Calculated properties

r2SCAN+D3(BJ) run on Ga2SeS in P2/m, sheet, 2 layers finished: cleaving energy = 0.28 J m-2
HSE06 hybrid DFT run on Mn3Fe4 in C2/m, #12 (remark: doubtful: it includes the strain energy of another functional's geometry) finished: E_form = 0.69 eV per atom
DFT (PBEsol) run on VMn2Co in Fm-3m, #225 (remark: doubtful) finished: lowest optical-branch frequency at the BZ center (negative for an imaginary mode) = 236.5 1/cm
DFT-LDA run on Hf6In2N in Fm-3m finished: E_form = -0.68 eV per atom
r2SCAN+SOC run on Ca3Ir4Ge4 in I-43m, #217, neutral Ge on the Ir site (Ge(Ir)), 33-atom supercell, elemental reference states (remark: doubtful: it includes the strain energy of another functional's geometry) finished: formation energy E_f = 1.65 eV
DFT-LDA run on InAl5 in P4/mmm, #123, Zn substitutional on Al (Zn(Al)) (site 1 of 3), 1/20 substitution (remark: doubtful: it includes the strain energy of another functional's geometry) finished: substitutional energy = 0.03 eV
SevenNet-l3i5 (machine-learned potential) run on HfZr3S6 in C2/m, C substituting for S (site 2 of 2), 1 in 18 finished: substitutional energy = 2.16 eV
r2SCAN meta-GGA run on Pt2PdGe4 in R-3m, #166, (10-11) facet, 10.2 Å thick film finished: N(E) within ~0.2 eV of EF = 0.417 states/eV per atom
r2SCAN meta-GGA run on La3Ga3Al in P-1, #2, neutral Al vacancy defect (Vac(Al)), 28-atom simulation cell finished: N(E) within ~0.4 eV of EF = 0.701 states/eV per atom
HISS run on TaVCrC2 in R3m, #160, (11-20) facet, 4.5 Å thick film finished: N(E) within ~0.2 eV of EF = 0.297 states/eV per atom
HSE06 hybrid DFT run on BaAu3Si in I4mm, #107, (100) facet, 7.0 Å thick film finished: N(E) within ~0.2 eV of EF = 0.322 states/eV per atom
r2SCAN meta-GGA run on RaCrS2 in P4/nmm, #129, (001) facet, 9.1 Å thick film finished: N(E) within ~0.2 eV of EF = 0.148 states/eV per atom, spin polarization near EF = 100 %, maximum local spin moment = 3.489 μ_B
HISS+SOC run on ZrPtAl in P-62m, #189 (remark: doubtful: the cells may differ in a second way, such as a distortion that only some of them made, so their differences needn't come from the stated change) finished: N(E) within ~0.4 eV of EF = 0.461 states/eV per atom
r2SCAN+rVV10 run on In2BiS in Fddd, #70 finished: N(E) within ~0.4 eV of EF = 0.291 states/eV per atom
r2SCAN+rVV10 run on Pb5STe4 in C2/m finished: volume per atom = 32.4 Å3/atom
r2SCAN meta-GGA run on InAu5Sb2 in P21/m, #11, (100) facet, 9.7 Å thick film finished: mean nearest-neighbour distance = 2.714 Å, z_max − z_min of the slab's atomic positions = 8.460 Å, shortest interatomic distance d_min = 2.638 Å
DFT (PBEsol) run on NaTl2CrCl6 in P-3m1, #164, (11-20) facet, 10.3 Å thick film finished: IP = 6.04 eV
r2SCAN meta-GGA run on SnGe4Se4Te in R3m, (11-20) surface, 6.0 Å film finished: IP = 5.21 eV
HSE06 hybrid DFT run on NbAu2 in I4/mmm, neutral Nb-on-Au antisite, 27-atom cell, Nb-rich (remark: doubtful: it includes the strain energy of another functional's geometry) finished: formation energy E_f = -0.11 eV
r2SCAN meta-GGA run on cubic ceria, (111) facet, 6.2 Å thick film finished: specific surface energy = 0.86 J m-2 [observed: CeO2 (Fm-3m): mean surface energy 1.16 J/m² (surface enthalpy, anhydrous surface, averaged over facets, calorimetry on nanoparticles)]
HSE06 hybrid DFT run on La2RhPt3Si4 in P-4m2, #115 finished: modulus of rigidity (Hill average) = 74.97 GPa, isotropic Young's modulus in the Voigt–Reuss–Hill (VRH) scheme = 194.3 GPa, elastic stiffness constant C11 = 259.3 GPa, elastic stiffness constant C12 = 93.82 GPa, elastic stiffness constant C13 = 122.2 GPa, elastic stiffness constant C33 = 234.8 GPa
DFT (PBEsol) run on La8Bi2SbAs3Te2 in P-1, #2 finished: volume per atom = 31.8 Å3/atom
GW (G0W0 from r2SCAN) run on Mg3CdSn2O8 in C2/m, #12 finished: theoretical largest Eg near the Fermi energy = 3.412 eV, theoretical ε(lowest unoccupied) − ε(highest occupied) = 3.412 eV
N12 run on InAlSbAs in P3m1, #156, (11-20) facet, 8.6 Å thick film finished: IP = 4.76 eV
HSE06 hybrid DFT run on AgCo2NiF8 in Cmmm, (010) surface, 10.2 Å film (remark: not the ground state) finished: theoretical band gap = 0.00 eV
DD-r2SCANH run on PbAl2ZrO6 in R3 finished: theoretical largest Eg near the Fermi energy = 5.094 eV, theoretical ε(lowest unoccupied) − ε(highest occupied) = 5.094 eV
r2SCAN+SOC run on TlIO4 in I41/a, (001) surface, 12.6 Å film finished: IP = 7.55 eV
DFT-LDA run on Sr3CaAu8Al4 in Imm2, #44 finished: N(E) within ~0.4 eV of EF = 0.443 states/eV per atom
HSE06 hybrid DFT run on RuIr5 in Cmmm, #65, (100) facet, 5.7 Å thick film (remark: doubtful: it includes the strain energy of another functional's geometry) finished: specific surface energy = 3.48 J m-2
HSE06 hybrid DFT run on AuCu2Zn in Pmm2, #25, (110) facet, 10.8 Å thick film finished: theoretical band gap = 0.00 eV
DFT-LDA run on SiGe in P-6m2, neutral Ge vacancy (site 2 of 3), 36-atom cell (remark: doubtful: the moment doesn't fit the electron count, so bands are partly filled on this k-mesh) finished: net magnetic moment of the simulation cell (spin only) = 0.632 μ_B, maximum local spin moment = 0.233 μ_B
rev-vdW-DF2 run on YAsO in Cm, #8, Cl substitutional on O (Cl(O)), 1/10 substitution (remark: doubtful: it includes the strain energy of another functional's geometry) finished: substitutional energy = 4.00 eV